DFT results

* YSc2In2N5 (yttrium scandium indium nitride) (space group Imm2, no. 44): DFT-PBEsol shear modulus (Hill average) 112.2 GPa, Young's modulus (Hill average) 280.6 GPa, Poisson's ratio (Hill average) 0.251, longitudinal speed of sound in a polycrystal 7.238 km/s, transverse speed of sound in a polycrystal 4.176 km/s
* As2 Ga4 N1 P1 (space group I-4, no. 82): DFT-PBEsol (remark: without LO-TO splitting) highest zone-center phonon 530 cm-1
* B2 Ge1 Mg1 N4 (space group I-42m, no. 121): rev-vdW-DF2 calculated smallest direct gap 3.253 eV
* Bi1 Ge1 In1 (space group Cm, no. 8): DFT-PBEsol calculated band gap 0.0 eV
* Mg2LaCdP3 (magnesium lanthanum cadmium phosphide) (space group P63/mmc, no. 194), cell parameters taken from Mg2LaZnP3: r²SCAN+SOC calculated smallest direct gap 1.312 eV
* F6 In1 Sb1 V1 (space group P3, no. 143), biaxially strained by +2% in the (0001) plane: r²SCAN+rVV10 strain normal to the (0001) plane -4.241 %
* Ta2VMo2 intermetallic (space group R-3m, no. 166): DFT-PBEsol calculated band gap 0.0 eV
* Br2 I1 Na1 (space group P63/mmc, no. 194): HISS bulk modulus 12 GPa
* TiV3In2C2 (titanium vanadium indium carbide) (space group P3m1, no. 156): PBEsol+SOC density of states within about 0.2 eV of the Fermi level 0.620 states/eV per atom
* Ti4MoRu3 (space group P4/mmm): SevenNet-l3i5 (machine-learned potential) (remark: without LO-TO splitting) highest zone-center phonon 319 cm-1
* Ti3TaSn2 intermetallic (space group P-3m1, no. 164): optPBE-vdW density of states within about 0.2 eV of the Fermi level 0.796 states/eV per atom
* Cs2Na2HgP2 (space group R-3m): DFT-PBEsol electron effective mass 0.31 m_e